{"compound": "RbNiInCl6", "space_group": "#149", "method": "r2SCAN+U+rVV10", "volume [Å³ per atom]": 28.5}
{"compound": "Ce3Pr4PmN8", "space_group": "#166", "method": "DFT (r2SCAN)", "volume [Å³ per atom]": 17.0}
{"compound": "BaZnSe2", "space_group": "#62", "method": "r2SCAN+rVV10", "volume [Å³ per atom]": 28.9}
{"compound": "Y2PtAl6", "space_group": "P-3m1", "method": "DFT (r2SCAN)", "volume [Å³ per atom]": 18.9}
{"compound": "Sc4PdAu2Zn", "space_group": "R-3m", "method": "DFT (r2SCAN)", "volume [Å³ per atom]": 18.8}
{"compound": "ScMg2In3", "space_group": "#2", "method": "DFT (r2SCAN)", "volume [Å³ per atom]": 22.8}
{"compound": "Pd15PtCu4", "space_group": "#123", "method": "DFT (r2SCAN)", "volume [Å³ per atom]": 14.3}
{"compound": "CaYRh2In4", "space_group": "#38", "method": "DFT (r2SCAN)", "volume [Å³ per atom]": 21.9}